SnGe in P-1, neutral vacancy on the Ge sublattice (site 3 of 3), 24-atom cell; DFT-HSE06; near-Fermi-level density of states (DOS, window half-width ≈ 0.4 eV) 0.141 states/eV per atom
Nb3Au2 in I4/mmm; r²SCAN+SOC; near-Fermi-level density of states (DOS, window half-width ≈ 0.4 eV) 0.627 states/eV per atom
V3Zr3C in Fd-3m, Mo substituting for vanadium (site 1 of 2), 1 in 12; DFT (LDA); near-Fermi-level density of states (DOS, window half-width ≈ 0.4 eV) 1.178 states/eV per atom
β-tungsten, Y at a substitutional site (14-fold site), 1 in 32; HSEsol; near-Fermi-level density of states (DOS, window half-width ≈ 0.4 eV) 0.353 states/eV per atom
NbMo2ReS8 in Pmm2, P substituting for S (next to 1 Mo and 2 Re), 1 in 16; HSE06+D3(BJ); near-Fermi-level density of states (DOS, window half-width ≈ 0.4 eV) 0.161 states/eV per atom
Nb6TaHf in Amm2, Mn substituting for Ta, 16.7% Mn; DFT-r2SCAN; near-Fermi-level density of states (DOS, window half-width ≈ 0.4 eV) 1.285 states/eV per atom
La2AsTe in P4/mmm; DFT-r2SCAN; near-Fermi-level density of states (DOS, window half-width ≈ 0.4 eV) 0.452 states/eV per atom
GaNi2O4 in I4_1/amd, Fe substituting for Ga, 1 in 4; DFT-PBEsol; near-Fermi-level density of states (DOS, window half-width ≈ 0.4 eV) 0.596 states/eV per atom; degree of spin polarisation around E_F 53.85 %; total magnetization of the cell 16.69 μB; maximum local spin moment 3.368 μB